Calculated properties

When Sc4InN5 (C2/m) is calculated with PBEsol, the conduction-band effective mass is 0.40 m_0.
When CdSn3Se4 (P4mm) is calculated with SevenNet-0 (machine-learned potential) (remark: doubtful: it includes the strain energy of another functional's geometry), the enthalpy of formation is -0.34 eV per atom.
When cubic perovskite ScLaO3 is calculated with MACE-MPA-0 (machine-learned potential), the enthalpy of formation is -3.49 eV per atom.
When HgO (P3221) is calculated with r²SCAN+rVV10, the mh* (harmonic average over directions) is 1.560 m_0.